According to ωB97M-V//r2SCAN+rVV10, CF2 adsorbate on hydroxylated α-phase Al2O3(1-102) with surface densities of 4.1 nm⁻² terminal OH and 4.1 nm⁻² bridging OH (intact molecule, surface coverage 0.82 nm^-2) (remark: not checked against measurements; at best metastable, as a reacted form is lower in r2SCAN+rVV10) has a ΔE_ads (negative means binding) of -1.60 eV.

According to rev-vdW-DF2, Al(iPr-amd)I2* on Ni2Al3(10-11), Al termination (iPr-amd: N,N'-diisopropylacetamidinate) (remark: some starts fell apart, so it may be short-lived) has an adsorption-induced change in zero-point energy of -0.05 eV, a ΔΦ upon adsorption (1 adsorbate per 1.93 nm²) of -0.26 eV and a highest-frequency harmonic mode of the adsorbate of 3034 cm-1.

At the DFT-r2SCAN level, an O atom (bonded to 2 Ga and 1 Zn; 3.35 Å from the defect) at interstitial H (charge -1; as H on metal; nearest metals Ga at 1.6 Å, Ga at 1.8 Å, Zn at 2.8 Å, Ga at 3.1 Å and In at 3.2 Å) in amorphous In-Ga-Zn oxide (In:Ga:Zn = 1:4:1) (remark: not checked against measurements; a learned potential made the glass; usually not the lowest form at this charge; without the cell's charged background, about 0.2 eV higher per unit of positive charge; with the core hole its sign may differ) shows an initial-state oxygen 1s core-electron binding energy minus its mean value in the film without defects of -0.28 eV and an initial-state O 1s core-level shift (CLS) from the same atom's binding energy in the pristine structure of -0.03 eV.

According to r2SCAN+rVV10 on r2SCAN geometries, Zn interstitial in amorphous SiBCN with an H content of 8% (q = +2, E_F = E_g/2 above the VBM, average of the lowest-energy sites of all cells) (remark: not checked against measurements; the glass is a bond-switching model; charge or spin leaves the guest in some cells; the guest binds to a flaw of the glass in some cells; the glass settled further in some cells) has a dissolution energy relative to bulk Zn of 1.11 eV and a formation energy with μ_Zn set to the energy of an isolated Zn atom of -0.58 eV.

At the DFT-r2SCAN level, an O atom (bonded to 3 In at 2.08 to 2.18 Å) in amorphous oxide of In and Zn in the atomic ratio 2:1 (melt-quench model no. 8, without defects) (remark: such values missed their lab check; a learned potential made the glass) shows a ¹⁷O NMR quadrupolar coupling parameter C_Q of 3.11 MHz and a quadrupolar asymmetry parameter η_Q of 0.70.

At the harmonic transition-state theory on rev-vdW-DF2 level, SiHCH₃* → SiCH₃* + H* on Si/Ti-terminated Ti₅Si₃(0001) (remark: this method missed its lab check on barriers; the program warned about an electronic state; the barrier may be too low, as DFT didn't follow the whole path) shows a log10 of the forward rate constant in s⁻¹ at 200 °C of 10.8, a log10 of the forward rate constant in s⁻¹ at 300 °C of 11.4, a log10 of the forward rate constant in s⁻¹ at 400 °C of 11.8 and a base-10 logarithm of the per-site reverse rate constant in s⁻¹ at 300 °C and unit coverages of 3.9.

At the r2SCAN+rVV10//rev-vdW-DF2 level, CO2 adsorbed on Rh(211) precovered with 9.4 CO per nm² (1.07 nm² cell) (remark: the same calculation in rev-vdW-DF2 missed its lab check on clean surfaces; the slab's lower magnetic state isn't used) shows a binding energy to the surface (negative if bound) of -0.27 eV.

At the RPBE//rev-vdW-DF2 level, Al(C2H5)F adsorbed on Al/Ru-terminated RuAl(110) (remark: the same calculation in rev-vdW-DF2 missed its lab check) shows a formation energy (reference phases: Al(s), CH4(g), HF(g), H2(g)) of -0.62 eV.

At the ωB97M-V/SMD//B3LYP-D4 level, the second transition state for breaking the Si-N bond between Si(NH2)2(OH) and N(SiH3)2 by the OH⁻ anion with the N(CH3)4⁺ cation in water, in a cluster model of silicon nitride (3 further explicit waters, etchant at 1 mol/L, its parts already together, associative path; at this point: Si-N breaks and H transfer) shows a Wiberg bond index of the Si–N bond to the leaving group of 0.23, a net atomic charge of the silicon centre from intrinsic atomic orbitals of 1.78 e and a leaving N atom charge (IAO) of -1.36 e.

According to r2SCAN+rVV10, the band of the rock of CH3 bonded to Mo and Si (the 2nd highest in wavenumber of 3 such; 2 modes per cell) at the reacting site after the step SiMe3(NMe2) → SiMe3* + NMe2* on bare molybdenum (110) substrate (computational cell 1.1 nm² in area) (remark: such values missed their lab check in r2SCAN+rVV10; the product may have lower forms) has a minimum harmonic wavenumber among the band's modes of 745 cm-1 and an ω_harm (highest mode of the band) of 767 cm-1.

At the HSE06-D3(BJ)//r2SCAN+rVV10 with a ωB97M-V cluster correction level, the etch step (*O)TiF3 + H2O(g) → *OH + TiF3(OH)(g) (H2O breaking the last Ti-O back bond; once the site has reacted with 2 HF; Ti in place of the reacting Si atom; the site also has a dative bond to *OH) on (101)-oriented α-cristobalite SiO2 with 4.9 single surface silanol groups per square nanometer (simulation box with 1.63 nm² in-plane area) (remark: r2SCAN+rVV10 missed its lab check on barriers; a higher saddle may lie on the way; the saddle covers only a later part of the step) shows a ΔE‡ relative to the adsorbed reactants of 1.04 eV, a transition-state energy relative to the separated reactants of 0.47 eV and an effective activation energy E_a,eff (largest rise from any state to any subsequent state, desorption included) of 1.43 eV.

According to HISS, C_O-H complex near the a-Al2O3/a-InGa3Zn2O8 interface (1.8 Å into the a-InGa3Zn2O8 from interface 1) (remark: one site in one model; the glass itself may hold the carrier; the passivant doesn't stay bonded at the defect; includes a wider rearrangement of the stack; an unsure charge correction; the same calculation in HSE06 missed its lab check) has a (+7/-1) charge transition level above the VBM of amorphous InGa3Zn2O8 of 3.72 eV.

According to r2SCAN+rVV10//rev-vdW-DF2, H loss from adsorbed SiH2I2 to give SiHI2* and H* on Ni/Si-terminated NiSi(111) with 7.8 atoms/nm² of predeposited Ni (slab area 1.16 × 10⁻¹⁴ cm² per cell) (remark: the same calculation in rev-vdW-DF2 missed its lab check on clean surfaces' barriers; an adsorbate has partly split; an adsorbed state may be short-lived; the path may rise further; only an estimate, as no saddle converged; further bonds break past the saddle; the top lies below the separated reactants or products) has an activation energy of the reverse reaction from the separately adsorbed products of -0.20 eV.

At the optB88-vdW//rev-vdW-DF2 level, SiH2I2* → SiHI2* + H* on a RuSi(110) slab (CsCl type, Ru/Si-terminated) with a preadsorbed Si coverage of 14.4 nm⁻² (slab area 0.97 × 10⁻¹⁴ cm² per cell) (remark: the same calculation in rev-vdW-DF2 missed its lab check on clean surfaces' barriers; the surface itself rearranges; it binds differently on the clean surface; the clean surface's value is doubtful) shows a change in transition-state energy from the clean surface, with both energies relative to the gas of 1.35 eV.

At the ωB97M-V/C-PCM//B3LYP-D4 with no outer waters level, the aqueous equilibrium [Ru(SO4)(H2O)5] + SO4²⁻ ⇌ [Ru(SO4)2(H2O)4]²⁻ + H2O (ligand, in any protonation state: sulfate) (remark: the same calculation in ωB97M-V/SMD missed its lab check; a structure keeps a stray imaginary mode) shows a base-10 logarithm of the binding constant K at 25 °C of 12.3.

According to r2SCAN on r2SCAN+rVV10 geometries, reacted O2 (turned into HO2 (with H from the slab, on C)) on H-terminated 4H-SiC(000-1) (one H per surface C) (coverage 1.02 × 10¹⁴ cm⁻²) (remark: other products may be lower) has an adsorbate-induced vacuum level shift relative to the adsorbate-free surface of 0.14 eV.

At the PBEsol at r2SCAN's lattice level, an oxygen substitutional on fluorine adjacent to an oxygen substitutional on fluorine in fluorite calcium fluoride (charge +1, D2h symmetry, local vibrational mode: the 2nd highest of 2) (remark: may lie within the host's longitudinal optical band) shows a harmonic frequency ω of 441 cm-1.

According to DFT-r2SCAN, an iron substitutional on gallium adjacent to a boron substitutional on gallium in wurtzite gallium nitride (total magnetic moment 5 μB for q = 0 and 4 μB for q = -1) (remark: this method missed its lab check) has an acceptor ionization energy (-/0) of 2.32 eV and a charge-state transition level (-/0) under the CBM of 0.04 eV.

According to DD-PBE0 on HSE06 geometries, W on Hf's site next to interstitial H in HfZrO4 in Pc (polar orthorhombic phase, Hf and Zr in alternate (001) planes, charge 0, spin 1/2, about C1 symmetry, nucleus: Hf with 7 O at 2.04 to 2.28 Å, 3.82 Å from the atom with the most spin) (remark: hardly checked against measurements for such a metal; the isotropic part lacks core polarization) has an isotropic component of the ¹⁷⁷Hf hyperfine tensor of 6.81 MHz and a dipolar ¹⁷⁷Hf hyperfine coupling constant T (A∥ = a_iso + 2T) of 0.48 MHz.

At the r2SCAN ΔSCF level, Cl on S's site next to Ta on Mo's site in 2H-MoS2 in P63/mmc (2H polytype, at the measured lattice, charge 0, atom: Mo with 5 S at 2.39 to 2.41 Å and 1 Cl at 2.47 Å, 2.5 Å from the defect) (remark: such values missed their lab check, which had only other elements) shows a Mo 3d core-electron binding energy shift (ΔCEBE) relative to the pristine lattice of 0.09 eV, a Mo 3d initial-state CLS vs. defect-free bulk of 0.12 eV and a core-hole screening component of the molybdenum 3d XPS chemical shift vs. the defect-free crystal of -0.03 eV.

According to PBEsol ΔSCF on r2SCAN+rVV10 geometries, a C atom (in CH3; bonded to 3 H, and to 3 W of the surface) of the adsorbed product of the step NMe2* → NMe* + CH3* (earlier: NMe2 is adsorbed alone) on bare W(110) slab (coverage 0.88 × 10¹⁴ cm⁻²) (remark: its lab check passed, but had no case like this; the product may have lower forms) has a C 1s core-level binding energy relative to E_F (calibrated against one experimental peak) of 284.58 eV.

At the harmonic transition-state theory on RPBE//rev-vdW-DF2 level, Al(CH3CH(CH2)CH3)2(Cp)* → Al(CH3CH(CH2)CH3)(Cp)* + CH3CH(CH2)CH3* on the Al/Rh-terminated RhAl(110) surface (remark: an adsorbate's ring lies on the surface, and has nearly left its metal) shows a log10 of the forward rate constant in s⁻¹ at 200 °C of 8.1, a log10 of the forward rate constant in s⁻¹ at 300 °C of 8.8, a log10 of the forward rate constant in s⁻¹ at 400 °C of 9.3 and a base-10 logarithm of the per-site reverse rate constant in s⁻¹ at 300 °C and unit coverages of 5.0.

At the PBE0-D3(BJ)//ωB97X-D3(BJ) level, the gas-phase reaction RuOF4 + HN(CH3)2 → RuO(N(CH3)2)F3 + HF (remark: the same calculation in ωB97M-V missed its lab check on activation energies) shows an activation enthalpy at 298 K relative to the separated reactants on the singlet surface of -64.7 kJ/mol.

According to RPBE//r2SCAN+rVV10, the etch step (*N)2(*NH)Si(NH2) + HF(g) + NH3(g) → (*N)2SiF(NH2)···*NH2 + NH3(g) (HF adding across the Si-N back bond (to *NH), with NH3 as the proton's relay) on a-Si3N4 surface at coverages of 4.3 nm⁻² for NH2 and 4.3 nm⁻² for NH (Si site (starting bonds N 1.71, N 1.71, N 1.81, N 1.85 Å), cell area 1.16 nm²) (remark: not checked against measurements; its edge-sharing tetrahedra may be unusually reactive; one patch of a glass that a learned potential made; one site of one small amorphous model; other bonds change too; the surface is metastable, as it has a lower form) has a relative energy of the separated products (separated reactants = 0) of -2.59 eV, a ΔE (separated reactants → adsorbed products) of -2.75 eV and an energy required to desorb the volatile reaction product of 0.16 eV.

At the harmonic transition-state theory on optB88-vdW//rev-vdW-DF2 level, the reaction PtF6* → PtF5* + F* on Si-terminated PtSi(011) (axes b < a < c) precovered with 3.8 CH3 per nm² (slab area 1.58 × 10⁻¹⁴ cm² per cell) (remark: the same calculation in rev-vdW-DF2 missed its lab check on clean surfaces' barriers; an adsorbed state may be short-lived; it may split as it lands; no saddle, as the path falls straight to the products; may be too fast, as any rise to the separated fragments isn't counted; further bonds break past the saddle) shows a log10 of the forward rate constant in s⁻¹ at 200 °C of 13.0, a log10 of the forward rate constant in s⁻¹ at 300 °C of 13.1 and a log10 of the forward rate constant in s⁻¹ at 400 °C of 13.1.

According to HSE06 + transition-state theory with a kT/h prefactor, an oxygen vacancy near the a-SiO2/β-Ga2O3(-201) interface (0.9 Å into the β-Ga2O3 from interface 2, total charge +1, reaction: H in the O vacancy → the vacancy + H on a nearby anion) (remark: one path at one site in one model; not checked against measurements) has an order of magnitude, log10(k/s⁻¹), of the forward rate with zero-point vibrational energy correction at 125 °C of -5.8 and an order of magnitude, log10(k/s⁻¹), of the forward rate with zero-point vibrational energy correction at 400 °C of 2.1.

According to r2SCAN+rVV10 on rescaled rev-vdW-DF2 geometries, inward diffusive transport of O at the mixed Al–Co termination of CoAl(110) (θ_O = 10.3 nm⁻² (7 atoms/cell), least-bound atom, IS: lowest subsurface minimum at depth ≤ 2.15 Å, FS: lowest minimum at depth 2.15–4.3 Å, rest of the adlayer still adsorbed) (remark: not checked against measurements; the slab may have a lower magnetic state; metastable, as a structure with another adatom moved lies lower; not the effective barrier, as the route passes a lower minimum that would trap the atom) has a transition-state energy relative to the initial state, excluding zero-point energy of 1.74 eV.

According to DFT-PBEsol, migration of the Ga_Ni–v_Ni pair in nickel in Fm-3m (path: the lowest for long-range travel) (remark: the same calculation in RPBE missed its lab check) has a lowest principal component of the activation elastic dipole tensor, transition state minus the orientation average of the ground state (positive if the crystal expands) of -1.1 eV, a second-largest eigenvalue of the migration dipole tensor P_sad − ⟨P_gs⟩, ground state averaged over its orientations, positive sign for dilation of -0.1 eV and a largest eigenvalue of ΔP_ij = P_ij(saddle) − ⟨P_ij(ground state)⟩ averaged over orientations (positive for lattice expansion) of 8.3 eV.

According to RPBE-D3//r2SCAN+rVV10, ZnEt2 adsorbed on bare diamond(100), with symmetric dimers (2×1) (intact molecule, surface coverage 0.99 nm^-2) (remark: the same calculation in r2SCAN+rVV10 missed its lab check; at best metastable, as a reacted form is lower in r2SCAN+rVV10) has a ΔE_ads (negative means binding) of -0.90 eV.

At the r2SCAN on HSE06 geometries level, a calcium substitutional on aluminum adjacent to a calcium substitutional on aluminum in wurtzite aluminum nitride (charge -1, spin 1/2, about Cs symmetry, nucleus: Al with 4 N at 1.84 to 1.91 Å, 2.99 Å from the atom with the most spin) shows an aluminum-27 nuclear quadrupole coupling eQV_zz/h of -3.91 MHz and a net spin within the atom's Voronoi cell of -0.002 electrons.

According to B3LYP-D4/C-PCM, the wet-etch step in which aqueous OH⁻ breaks the Ti-O bond of the TiO2 cluster model Ti(OH)3-OTi(OH)3 (no extra explicit H2O, [etchant] = 1 M, hydrolytic pathway) (remark: this method missed its lab check; the metal has fewer neighbors than in many solids, so may react far more easily than its film; the metal may hold too few waters; with so few waters the barrier may be far off; ωB97M-V's barriers on metals are below measured ones; forms with a further bridge, which can be much lower, were left out) has a rise in G at 25 °C evaluated between the same two points as the ωB97M-V barrier of 35.6 kJ/mol.

According to RPBE on r2SCAN geometries, interstitial platinum diffusion in tantalum diboride in P6/mmm (remark: not checked against measurements) has a migration barrier within the (001) plane of 4.32 eV, an upper bound on the 3D migration barrier of 5.01 eV, a transition-state solution energy of Pt, highest saddle, vs. elemental bulk Pt of 10.48 eV, a relative energy of the true interstitial configuration, referenced to the most stable configuration with the atom on a host site of 4.84 eV and an interstitial migration energy E_m along a path that never takes a substitutional site of 0.10 eV.